With HSEsol, we obtain for MgCd₃Si₄P₈ (space group P1, No. 1) a net magnetic moment of 0.00 μB per atom.

Calculations on CaGa2N2 (space group Pnnm) with r²SCAN yield a net magnetic moment of 0.00 μB per atom.

Calculations on BeGa2O4 (space group Pnma) with HSE yield a net magnetic moment of 0.00 μB per atom.

With r²SCAN, we obtain for SrSi₂ (strontium silicide) (space group P3̄m1, No. 164) a net magnetic moment of 0.00 μB per atom.

With r²SCAN, we obtain for BaC₇ (barium carbide) (space group Cmmm, No. 65) a net magnetic moment of 0.00 μB per atom.

Calculations on Ni5Pd3O12 (space group R3) with r2SCAN+U (remark: the magnetic order is undecided) yield a net magnetic moment of 0.00 μB per atom.

Calculations on PrMoO₃ (praseodymium molybdenum oxide) (space group Pnma, No. 62) with r2SCAN+U (remark: 4f moments left out) yield a net magnetic moment of 0.00 μB per atom.

Calculations on Ba₂Ca₃Cu₄HgO₁₀ (space group P4/mmm, No. 123) with r2SCAN+U yield a net magnetic moment of 0.00 μB per atom.

Calculations on Zn₂BeSe₂Br₂ (space group P4̄2₁m, No. 113) with HSE yield a net magnetic moment of 0.00 μB per atom.

Calculations on YF₃ (yttrium fluoride) (space group P3̄c1, No. 165) with r²SCAN yield a net magnetic moment of 0.00 μB per atom.

With r2SCAN+rVV10, we obtain for HgCdP₄ (mercury cadmium phosphide) (space group C222₁, No. 20) a net magnetic moment of 0.00 μB per atom.

With r2SCAN+rVV10, we obtain for K11Bi5O11 (space group Cm) a net magnetic moment of 0.00 μB per atom.

Calculations on AgZn₂InTe₄ (silver zinc indium telluride) (space group I4̄, No. 82) with r2SCAN+rVV10 yield a net magnetic moment of 0.00 μB per atom.

With r2SCAN+rVV10, we obtain for SnBi₂Sb₂ (tin bismuth antimonide) (space group P3m1, No. 156) a net magnetic moment of 0.00 μB per atom.

With r²SCAN, we obtain for BaCaTaN₃ (barium calcium tantalum nitride) (space group P2₁/c, No. 14) a net magnetic moment of 0.00 μB per atom.

With r2SCAN+rVV10, we obtain for PbPtO₂ (lead platinum oxide) (space group Imma, No. 74) a net magnetic moment of 0.00 μB per atom.